Calculated properties

- amorphous Ta2O5 with 4.7 OH/nm², reaction OH* + BuSH → SBu* + H2O (BuSH = butanethiol), 1.27 nm² periodic slab model: r2SCAN+rVV10 (remark: one patch of a glass that a learned potential made; the slab has a lower form) final-state (FS) bond length of the new Ta–S bond 2.34 Å
- •Ge≡Ge3 defect near the GeO2/Ge(001) interface, 0.9 Å into the Ge from interface 1, total charge +1, reaction: Ge-H + H in a bond of the channel → bare Ge + H2: HISS (remark: one path at one site in one model; an end point may not be fully relaxed; the path dips below its end; the reactants have a lower arrangement; not checked against measurements) reaction energy ΔE_r (E_FS − E_IS) 0.27 eV
- reaction Mo(EtCp)* → Mo* + (EtCp)* on Mo(110): RPBE//rev-vdW-DF2 activation barrier relative to the adsorbed reactant 0.04 eV
- gas-phase dissociative electron attachment e⁻ + RhCp(OH2) → Rh(OH2) + Cp⁻: r2SCAN-D4//ωB97X-D3(BJ) (remark: not checked against measurements; a ground state's spin is unsure) 0 K thermochemical threshold energy 1.86 eV
- gaseous TiBr3, name: titanium tribromide: ωB97M-V//ωB97X-D3(BJ) Ti 3d component of the MO emptied upon vertical ionization 81 %, Ti 4s component of the MO emptied upon vertical ionization 9 %, hole-orbital weight outside the occupied free-atom shells (vertical ionization) 6 %, hole-orbital RMS radius (vertical ionisation) 1.1 Å
- bare Cu(100), ordered monolayer of the thiol C6H6S (R-SH → RS* + ½ H2, R = phenyl), 4.51 molecules per nm², 2 per cell: r2SCAN+rVV10 on rev-vdW-DF2 geometries (remark: not checked against measurements) bare-surface work function Φ_0 4.65 eV
- gas-phase abstraction reaction of MoF5 with CH3 to give MoF4 and CH3F: transition-state theory with Eckart tunneling on ωB97M-V//ωB97X-D3(BJ) (remark: not checked against measurements) log10 rate constant (cm3 molecule-1 s-1, 100 °C, high-P limit) -17.9, log10 rate constant (cm3 molecule-1 s-1, 200 °C, high-P limit) -16.8, log10 rate constant (cm3 molecule-1 s-1, 300 °C, high-P limit) -16.0, log10 rate constant (cm3 molecule-1 s-1, 400 °C, high-P limit) -15.4
- HfZrO4 (Pc), Rh on Hf's site, an ordered alloy, in its lowest form at each charge: HSE06 (remark: not checked against measurements) P_min (q = -1, E_F at VBM), lowest principal value of the elastic dipole tensor P_ij (P > 0 for expansion) -1.9 eV, middle of the three eigenvalues of the elastic dipole P, charge state q = -1, Fermi level pinned at the VBM, P > 0 for expansion 0.0 eV, maximum principal elastic dipole, charge -1, E_F − E_VBM = 0 (positive for expansion) 6.8 eV
- fragmentation of surface-bound CH2NH into CH2 and NH adsorbates on ZrSi2(021) (Si as the terminating layer, unit cell edges c < a < b): RPBE//rev-vdW-DF2 (remark: not checked against measurements) energy change of the surface reaction, each species adsorbed on its own -0.88 eV
- single Cl atom inserted into amorphous WN, not ZPE-corrected, mean across cells: RPBE on rescaled r2SCAN geometries (remark: not checked against measurements; leaves out a cell with no converged saddle; for H in metallic glasses such barriers are mostly above the measured ones; a learned potential made the glass) per-atom activation energy of the permeation coefficient with Cl2 gas as the reference state 5.07 eV
- alpha-quartz germanium dioxide, N atom occupying an O lattice site, charge +1, spin 1, about C1 symmetry, nucleus: O with 2 Ge at 1.73 to 1.76 Å, 2.65 Å from the atom with the most spin: PBEsol on HSE06 geometries (remark: a lower, rearranged state exists) ¹⁷O hyperfine coupling (A_xx + A_yy + A_zz)/3 -9.73 MHz, ¹⁷O dipolar hyperfine coupling T (A∥ = a_iso + 2T) -4.52 MHz, electric quadrupole interaction constant eQV_zz/h of O-17 -6.99 MHz, spin-up minus spin-down electron count in the atom's Voronoi cell 0.060 electrons
- a-Nb2O5, one Ne atom, at rest in the lowest-energy site of one cell, centered 2.75 Å from the nearest atom of the pristine glass, shortest contact Ne–O 2.81 Å: r2SCAN+rVV10 (remark: a learned potential made the glass) Bader effective charge of neon -0.02 e, largest single-atom displacement of the glass network 0.06 Å, strain energy E_strain of the host glass 0.01 eV
- amorphous Ga2O3, O atom (bonded to 2 Ga at 1.77 to 1.80 Å), defect-free quenched configuration #4: r2SCAN with semicore states (remark: such values missed their lab check; a learned potential made the glass) nuclear quadrupole coupling constant C_Q of ¹⁷O -4.37 MHz
- aqueous reaction in which ethaneperoxoic acid oxidizes Si(OH)F2-H at its Si–H bond, 3 additional explicit water molecules, 1 M etchant, stepwise oxidation: ωB97M-V/SMD//B3LYP-D4 (remark: this method missed its lab check; probably too high, as this functional overestimates saddles with a long O-O bond) Gibbs energy of the fourth transition state relative to the separated reactants (H-O forms, Si-H breaks and O-O breaks, 25 °C) 85.0 kJ/mol
- diamond cubic silicon (Fd-3m), substitutional Au adjacent to substitutional B, charge +1, spin 1/2, about C3v symmetry, nucleus: Si with 3 Si at 2.35 to 2.37 Å and 1 Au at 2.51 Å, 4.09 Å from the atom with the most spin, mean of 3 alike: PBEsol on HSE06 geometries (remark: sensitive to the k-mesh; rough, as it's sensitive to the k-mesh; the isotropic part lacks core polarization) ²⁹Si isotropic hyperfine coupling constant -14.2 MHz, ²⁹Si anisotropic HFCC A_aniso (A∥ = A_iso + 2A_aniso) -3.40 MHz
- H-free a-SiO_xC_y with 9 at.% C (cell composition Si42C10O64), one CO2 molecule, closest guest–host pair C···O at 2.52 Å, in one cell's bottleneck, bounded by a ring of 9 Si plus 9 O and centred 2.43 Å from the nearest atom of the glass without the guest: PBE0-D3(BJ) on r2SCAN+rVV10 geometries (remark: not checked against measurements; the glass is a bond-switching model; for the intact gas, which may also react with the glass) E_TS − E_gas for permeation (TS: highest point of the easiest path through the glass, gas: free-gas reference state) 0.21 eV, diffusion barrier (highest point on the lowest-barrier path through the glass, relative to the lowest-energy site) 0.66 eV
- gaseous CrCp2: ωB97M-V//PBE0-D3(BJ) (remark: a ground state's spin is unsure) energy of the quintet relative to the triplet 18.0 kJ/mol, E_BS − E_T (broken-symmetry singlet vs triplet) 35.6 kJ/mol
- amorphous 5:1:3 indium-gallium-zinc oxide, Ga atom (bonded to 4 O; 3.78 Å from the defect) at an O vacancy holding one H (charge +1; as H on metal; the missing O was bonded to 3 In and 1 Zn; nearest metals Zn at 1.8 Å, In at 2.2 Å, In at 2.3 Å, In at 2.5 Å and In at 3.6 Å): LAK on r2SCAN geometries (remark: such values missed their lab check; a learned potential made the glass) ⁷¹Ga quadrupolar coupling constant C_Q 14.9 MHz
- amorphous InGaZnO4, O atom (bonded to 1 In, 1 Ga and 2 Zn; 3.09 Å from the defect) at an O vacancy (charge 0; the missing O was bonded to 1 In, 1 Ga and 2 Zn; nearest metals Ga at 1.5 Å, Zn at 1.7 Å, In at 2.3 Å, Zn at 2.6 Å and Zn at 3.3 Å): r²SCAN (remark: not checked against measurements; a learned potential made the glass; with the core hole its sign may differ) initial-state ΔBE(O 1s) vs. the O mean in the defect-free film 0.46 eV, O 1s binding energy shift without final-state effects, relative to the same atom in the absence of the defect -0.14 eV
- 2H-WSe2:N (P63/mmc, 6.25% Se-site substitution, [N] = 2.0×10²¹ cm⁻³), bulk layered compound, periodic impurities in the neutral charge state, lattice vectors from r2SCAN+rVV10 before doping, SOC off: LAK on r2SCAN+rVV10 geometries (remark: not checked against measurements) calculated host bandgap before doping 1.201 eV
- gas-phase dissociative ionization e⁻ + InMe(NEtMe) → In(NEtMe) + CH3⁺ + 2 e⁻: PBE0-D3(BJ)//ωB97X-D3(BJ) (remark: not checked against measurements) 0 K thermochemical threshold energy 10.79 eV
- atomic F adsorbed on bare θ-TaN(0001), ending in Ta, coverage 1.12 per nm²: vdW-DF2 (remark: the same calculation in r2SCAN+rVV10 missed its lab check; the surface is metastable, as it has a lower form) adsorption energy, defined as E(adsorbate/surface) − E(surface) − E(free adsorbate) -5.81 eV, E_ad referenced to 0.5 F2 -4.90 eV
- amorphous SiO2 with 4.1 OH per nm², reaction O-H* + Ge2H6 → O-GeH3* + GeH4, 1.45 nm² cell: optB88-vdW//r2SCAN+rVV10 (remark: not checked against measurements; one patch of a glass that a learned potential made; the slab has a lower form) ΔE_r for forming the adsorbed products from the non-interacting reactants -0.60 eV, ΔE, separated reactants → separated products -0.17 eV, desorption energy of the gaseous by-product 0.43 eV
- SiC (silicon carbide) (P6_3mc), substitutional Bi on the Si site at the (6,2) double Shockley stacking fault on the (0001) plane, 4H polytype, Zhdanov notation read towards the Si face, charge state +1: r2SCAN (VASP) net atomic charge of Bi from Bader analysis, site nearest the fault plane 1.3 e, distance from Bi on the site closest to the fault plane to its nearest C neighbor 2.137 Å, Bi off-site displacement (site nearest the fault plane) 0.00 Å, QTAIM charge of Bi at a site remote from the fault 1.3 e, shortest Bi–C bond length far from the fault 2.139 Å, off-site shift Δr(Bi) at a site remote from the fault 0.00 Å